Computed values

* diamond cubic silicon (Fd-3m, #227): optB86b-vdW energy relative to the I-43m phase -118.2 meV atom⁻¹